At the SevenNet-l3i5 (machine-learned potential) level, I substituting for S in TaSnS2 (P63/mmc) (1 in 16) shows an energy of substitution of 1.7 eV.
At the DFT (PBE) level, N at the O position (6-fold site) in double perovskite NiO6Sr2W (I4/m) (substituted fraction x = 1/18) (remark: doubtful: it includes the strain energy of another functional's geometry) shows an energy of substitution of 4.0 eV.